Task: estimate the r2SCAN meta-GGA result for rhombohedral Rb2CaSbO3F3 (space group R3m, no. 160).
Answer: E_form -2.62 eV atom⁻¹